{"formula": "Sr4SbCl5", "sg": "Immm", "xc": "r2SCAN+D3(BJ)-ATM", "m_e* [m_e]": 0.43}
{"formula": "PbHg2SeTe2", "sg": "P3m1", "xc": "LDA", "DOS near E_F (about ±0.2 eV) [states/eV per atom]": 0.344}